Formula & Theory & Remark & Substitutional Zn energy relative to the most stable Zn site there [eV] & Energy of the Zn_Ru–v_Ru pair above the most favourable Zn configuration there [eV] \\
\hline
Zn diffusion along the (20-21)[1-210] symmetric tilt grain boundary in hcp Ru & r²SCAN & this method missed its lab check & 0.00 & 1.81 \\